r2SCAN run on ordered ZnIn0.5Ga2.5 [#71] finished: ε2^inter(0.5 eV) = 135, ε2^inter(0.75 eV) = 129, ε2^inter(1 eV) = 100, ε2^inter(1.25 eV) = 93, ε2^inter(1.5 eV) = 67, ε2^inter(2 eV) = 32
r2SCAN run on Sc5PdGa2 [I4/mcm] finished: V/N = 20.6 Å3/atom